amorphous In-Ga-Zn-O (In:Ga:Zn = 2:3:1), O atom (bonded to 2 In, 1 Ga and 1 Zn; 3.28 Å from the defect) at an O vacancy holding two H (charge +2; as one H on metal and a hydroxyl; the missing O was bonded to 1 In, 2 Ga and 1 Zn; nearest metals Ga at 1.8 Å, Ga at 2.3 Å, In at 2.4 Å, Zn at 2.8 Å and Ga at 3.4 Å); HSE06 on r2SCAN geometries (remark: such values missed their lab check; a learned potential made the glass); ¹⁷O quadrupolar coupling constant C_Q 3.04 MHz
gas-phase proton-transfer reaction SiHCl2N(CH3)2 + HCl → SiCl3N(CH3)2 + H2; PBE0-D3(BJ)//ωB97X-D3(BJ); reaction enthalpy ΔH_r (298 K) -79.6 kJ mol⁻¹
Ni3Si in Pm-3m, dissolved Cd, rich limits set by the pure elements or spontaneous vacancies, ignoring other compounds; RPBE on r2SCAN geometries (remark: not checked against measurements); Q_int (equilibrium, Ni-rich, from the most stable site) 5.59 eV; Q_int (equilibrium, Si-rich, from the most stable site) 5.03 eV
gaseous GaF3(SMe2), name: (dimethyl sulfide)trifluorogallium; binary-encounter-Bethe (BEB) theory on G0W0 levels//ωB97X-D3(BJ) (remark: not checked against measurements); electron kinetic energy at the ionisation cross-section peak (E_peak) 92 eV
Si3Ge (P-4m2) with a substitutional Cd concentration of 7.5×10²⁰/cm³ (2.08% of Si lattice sites), chemically ordered alloy, supercell of neutral dopants, mm2 dopant site with 2 Si and 2 Ge nearest neighbors, lattice constants from undoped r2SCAN, SOC not included; TASK on r2SCAN geometries (remark: not checked against measurements; another form is close in energy, and other methods may prefer it; its carriers are neither clearly free nor bound; the valence band edge is ill-defined); energy of the lowest VBM-derived level in the doped crystal relative to the undoped VBM -0.752 eV; spectral weight in the lowest-energy level arising from valence band edge splitting 11 %; valence band edge shift due to doping (second split component from the bottom) -0.638 eV; spectral weight of the second-lowest VBM-derived level 13 %; shift on doping of the third-lowest level of the split valence band edge 0.300 eV; weight of the third-lowest level split from the VBM 38 %
rutile (titania), Ir_{Ti} center, charge +2, spin 3/2, about D2h symmetry, nucleus: O with 1 Ir at 1.94 Å and 2 Ti at 2.01 to 2.02 Å, 1.94 Å from the atom with the most spin, mean of 2 alike; r2SCAN on HSE06 geometries; e²qQ/h for ¹⁷O -5.33 MHz; Voronoi atomic spin population ρ 0.108 electrons
alpha-aluminium oxide in R-3c, rhombohedral, Cu_{i}–Ca_{Al} center, charge +1, spin 1/2, about C1 symmetry, nucleus: O with 4 Al at 1.89 to 2.09 Å and 1 Cu at 2.03 Å, 2.03 Å from the atom with the most spin; HSE06; p-orbital spin population in the atom's PAW sphere 0.025 electrons
diamond cubic Si in Fd-3m, Au on Si's site next to Sb on Si's site, charge 0, spin 1, about C3v symmetry, nucleus: Au with 3 Si at 2.39 to 2.40 Å and 1 Sb at 2.62 Å, part of the defect and with the most spin; PBEsol on HSE06 geometries (remark: transition-metal guests' couplings missed their lab check; the ground state is unsure; the orbital term is left out, and may be large); isotropic hyperfine parameter a for ¹⁹⁷Au -17.8 MHz; axial hyperfine constant b of the ¹⁹⁷Au nucleus (where A∥ = a + 2b) -8.79 MHz